Simulation summary

Compound	Symmetry	Case	Theory	Remark	Result
4H-SiC	#186	Fe replacing C (Fe_C), 4H polytype, quasi-cubic (k) C site, charge state +1, 1 unpaired electron, Fe relaxed off-site into an interstitial-beside-vacancy configuration, no free-carrier scattering, direction-averaged	PBEsol (partly with r2SCAN force constants) + T-matrix and Boltzmann transport	the same calculation in r2SCAN missed its lab check on dopants that give free carriers; the defect's scattering is probably a little low; leaves out scattering by the defect's spin or reorientation; may not be converged in the phonon mesh; rough, as it's largely extrapolated to long waves; from a small supercell, whose images affect the defect strongly	lattice thermal conductivity at 300 K (1e21 defects/cm³) 42.0 W/(m K)
initially unpassivated silicon (111), 2×2 adatom model with rest atoms, after adsorbing 19.5 fluorine atoms per nm²	-	removal of one surface atom as SiF2(g), surface unit cell of 1.53 nm²	RPBE//r2SCAN+rVV10	not checked against measurements; a rebuilt layer, which a real surface needn't reach; an upper bound	removal energy (at the easiest site found, with any ligands taken from the surface) 1.12 eV
amorphous oxide with a metal composition of In:Ga:Zn = 2:3:1	-	O atom (bonded to 1 In, 2 Ga and 1 Zn at 1.87 to 2.32 Å), undefected host, quenched structure no. 3	r2SCAN with semicore states	such values missed their lab check; a learned potential made the glass	quadrupole coupling C_Q of ¹⁷O 2.63 MHz
cubic ZnS	-	S vacancy defect (Vac_S), total magnetic moment 1 μB for q = +1 and 0 μB for q = 0	DD-r2SCAN	one charge is never the lowest (negative U); one vibration describes it poorly; such barriers missed their lab check, and real ones can be far lower	classical capture barrier from the configuration-coordinate curves (electron capture at charge +1) 0.42 eV; Marcus capture barrier (electron capture at charge +1) 0.21 eV; Marcus capture barrier (hole capture at charge 0) 0.01 eV
low-cristobalite SiO2(101) carrying 4.9 single (Q³) SiOH groups per 100 Å²	-	reaction O-Zr(C5H5)(NMe2)2* + H2 → O-ZrH(C5H5)(NMe2)* + HNMe2 (co-reactant's ligand exchange; following O-H* + ZrCp(NMe2)3 → O-Zr(C5H5)(NMe2)2* + HNMe2; the grafted Zr is bonded to one O of the surface), 1.63 nm² surface cell	RPBE//r2SCAN+rVV10	r2SCAN+rVV10 missed its lab check on barriers; other bonds change too	reverse barrier (from the adsorbed products) 0.92 eV
amorphous WO3	-	one N2 molecule, at one cell's bottleneck, centred 2.89 Å from the nearest atom of the undisturbed glass, closest contact N to O 3.00 Å	rev-vdW-DF2 on r2SCAN+rVV10 geometries	not checked against measurements; a learned potential made the glass; its cells are open ones, with large voids; what the saddle joins is unconfirmed; a lower path may be missing; counted from a lower form of the glass; the top is approximate, as no saddle converged	barrier to diffusion (highest point of the easiest path through the glass, relative to the lowest site) 0.10 eV
an extra Ag atom in silicon-rich hydrogenated amorphous silicon nitride (SiN:H) with 13% H	-	charge +1, mean over cells	r2SCAN+rVV10 on r2SCAN geometries	not checked against measurements; the glass is a bond-switching model; a lower path may be missing	barrier to migrate 10 Å from its lowest site 1.93 eV
the reaction cyclo[C(CH2CH3)CH2CH2CH2CH]* → cyclo[C(CH2CH3)CH2CH2CHCH]* + H* on Al/Ru-terminated RuAl(110)	-	-	optB88-vdW//rev-vdW-DF2	not checked against measurements	reaction energy (each species adsorbed separately) -0.29 eV
Be-substituted BAs (F-43m, B-site dopant fraction 3.12%, dopant concentration 1.1×10²¹ cm⁻³)	-	without spin-orbit coupling, periodic arrangement of neutral dopant atoms, undoped bulk r2SCAN cell dimensions	HSE06 on r2SCAN geometries	not checked against measurements	Fermi level below the valence band edge (undoped host with as many holes in rigid bands) 0.385 eV; density of states at the Fermi level (undoped host with as many holes in rigid bands) 4.7e+21 per eV per cm³
amorphous In-Ga-Zn oxide (In:Ga:Zn = 2:1:3)	-	In atom (neighbours O at 2.07, 2.20, 2.25 and 2.36 Å; H at 1.76 Å; nearest metal In at 3.29 Å; 1.76 Å from the defect) at an O vacancy holding two H (charge 0; as two H on metals; the missing O was bonded to 3 In and 1 Zn; nearest metals In at 2.0 Å, Zn at 2.3 Å, In at 2.5 Å, In at 2.5 Å and Zn at 2.6 Å)	LAK ΔSCF on r2SCAN geometries	not checked against measurements; a learned potential made the glass	core-level In 3d binding-energy shift (relative to its element's mean in the defect-free film) 0.30 eV
beta-Ga2O3	-	N in an interstitial position (N_i), neutral spin-1/2 defects at 1×10²⁰ cm⁻³, direction-averaged	PBEsol (partly with r2SCAN force constants) + T-matrix and Boltzmann transport	the same calculation in r2SCAN missed its lab check; leaves out scattering by the defect's spin or reorientation; probably a little high, from the phonon mesh	reduction of the lattice thermal conductivity at 300 K 11 %; added thermal resistivity at 300 K 7.3 m K/kW
(2×1)-reconstructed Ge(100) surface with each dimer atom capped by a single Br	-	etch step (*Ge)2GeBr2 → the surface without it + GeBr2(g) (GeBr2 leaving; once the site has reacted with 1 Br2), 1.28 nm² supercell	r2SCAN+rVV10	this method missed its lab check on desorption; includes the strain of a crowded layer; one ligand starts as a bridge to another atom; other bonds change too	desorption energy of the gaseous product 0.34 eV